1. isolated neutral Ne–Br atom pair, lowest electronic state found, spin-unrestricted: scalar-relativistic r2SCAN ⟨S²⟩ at 0.45 Å 0.75, ⟨S²⟩ at 0.5 Å 0.75, ⟨S²⟩ at 0.6 Å 0.76, ⟨S²⟩ at 0.7 Å 0.76, ⟨S²⟩ at 0.8 Å 0.75, ⟨S²⟩ at 0.9 Å 0.75
2. isolated neutral Zn–Br atom pair, lowest electronic state found, spin-unrestricted: scalar-relativistic r2SCAN ⟨S²⟩ at 2 Å 0.75, ⟨S²⟩ at 2.2 Å 0.75